r2SCAN gives ZnSn3O4(110) surface (Fm-3m) a γ_surf of 0.40 J/m2. r2SCAN gives the (112) surface of Fe8Co3Pt (I4/mmm) a γ_surf of 2.60 J/m2. PBEsol gives Mg2NiZnGe2(111) surface (P-4m2) (no spin) a γ_surf of 0.97 J/m2. r2SCAN+rVV10 predicts that sulvanite Cu3VS4(211) surface (P-43m) (remark: may be polar) has a γ_surf of 0.88 J/m2. PBEsol predicts that HfZnGa2(101) surface (I4/mmm) has a γ_surf of 1.55 J/m2. r2SCAN gives GaNb3S6(001) surface (Cm) (remark: perhaps lowered by a distortion) a γ_surf of 0.14 J/m2. r2SCAN+rVV10 predicts that the (010) surface of BPH6 (Pmn21) has a γ_surf of 0.11 J/m2. r2SCAN gives BaLaAg2O4(102) surface (P4/mmm) a γ_surf of 0.62 J/m2.